crystal	space group	functional	result
CrSb3(PO4)6	R3	r²SCAN+U	C11 139 GPa; C12 19.9 GPa; C13 54.2 GPa; C33 119 GPa; C44 60.4 GPa; C14 -9.6 GPa
tulameenite (FePt2Cu)	-	r2SCAN	C11 310 GPa; C12 169 GPa; C13 187 GPa; C33 280 GPa; C44 115 GPa; C66 115 GPa
FeIn2TeSe3	P1	r²SCAN+rVV10	C11 43.2 GPa; C12 27.6 GPa; C13 28.5 GPa; C22 48.5 GPa; C23 26.7 GPa; C33 45.3 GPa
Zr2Ni7	C2/m	r2SCAN	C46 13.8 GPa
C8H6O2N2S4	P-1	r²SCAN+rVV10	C45 3.4 GPa; C46 -1.3 GPa; C56 1.7 GPa
Ag2Al2Te3S	C2	r²SCAN+rVV10	C11 77.8 GPa; C12 46.1 GPa; C13 35.9 GPa; C22 71.4 GPa; C23 44.7 GPa; C33 66.2 GPa
Sc5As2P2	Cmce	r2SCAN	C44 50.1 GPa; C55 60.2 GPa; C66 30.0 GPa
Sc4CoGa12	Im-3m	r2SCAN	C11 180 GPa; C12 53.7 GPa; C44 54.1 GPa
CaH4P2O8	P-1	r2SCAN	C45 -7.3 GPa; C46 -6.1 GPa; C56 1.0 GPa
MgFeF4	P-1	r²SCAN+U	C11 146 GPa; C12 42.3 GPa; C13 74.0 GPa; C22 88.8 GPa; C23 45.9 GPa; C33 165 GPa
Y4GaS3	I4/mmm	r2SCAN	C11 204 GPa; C12 26.7 GPa; C13 24.8 GPa; C33 197 GPa; C44 40.0 GPa; C66 41.6 GPa
MgSe2O7	P-1	r2SCAN	C11 77.9 GPa; C12 18.8 GPa; C13 19.3 GPa; C22 52.5 GPa; C23 26.2 GPa; C33 45.0 GPa
Ni2PtGe	P4/mmm	r2SCAN	C11 320 GPa; C12 172 GPa; C13 172 GPa; C33 307 GPa; C44 111 GPa; C66 76.4 GPa
TiV2C3	C2/m	r2SCAN	C11 589 GPa; C12 149 GPa; C13 166 GPa; C22 591 GPa; C23 166 GPa; C33 575 GPa
Sr2La4Bi3N2	I4/mmm	r²SCAN+rVV10	C11 102 GPa; C12 47.3 GPa; C13 27.8 GPa; C33 97.1 GPa; C44 24.1 GPa; C66 42.0 GPa
K3TiF6	P-1	r²SCAN+U	C24 -2.4 GPa; C25 0.7 GPa; C26 2.5 GPa; C34 5.6 GPa; C35 14.3 GPa; C36 0.3 GPa